Simulation summary

crystal, space group, case, functional, result, measured
LiRhPdGe, F-43m, -, DFT (r2SCAN), ρ 9.20 g/cm³; E_hull (compound itself excluded from the hull) 9 meV atom⁻¹; cohesive energy Ec 4.37 eV atom⁻¹; DOS at the Fermi level 0.38 per eV per atom, -
monoclinic InTeCl, #12, -, DFT (r2SCAN), ε∞ (r2SCAN) 5.73, -
CuAu-type NaBi, -, -, DFT (PBEsol), ρph(300 K) along the most conductive axis 18.59 micro-ohm cm; ρ_max/ρ_min over crystal directions 2.75; ρph(77 K) from Ziman's resistivity formula 5.77 micro-ohm cm; temperature coefficient of the phonon-limited resistivity at room temperature 0.34 % per K; τ_Drude(300 K) 3.9 fs; PBEsol plasma energy 7.28 eV, -
tetragonal Au4Sn5, #87, "wavelength: 633, thickness: 10", "PBEsol, for the best-conducting or the mean polarisation", lowest plasmon energy (best-conducting or mean polarization) 12.04 eV, -
trigonal Ag2PtBr6, #147, -, r2SCAN+rVV10, principal EFG component Vzz at Br 56.14 10²¹ V/m²; EFG asymmetry parameter η at Br 0.42; ν_NQR(⁷⁹Br) 215.8 MHz; CQ(⁷⁹Br) 419.1 MHz, -
RaB2S4, I422, -, r2SCAN+rVV10, volume 22.3 A^3/atom, -
beta-CuI, #164, -, DFT (r2SCAN), CBM effective mass 0.26 m_e, CuI (F-43m): electron mass 0.33 m_e
orthorhombic TaO(AsO4), #62, -, "r2SCAN, of the electrons alone, at long wavelengths", real part of the refractive index 1.943; optical birefringence 0.223, -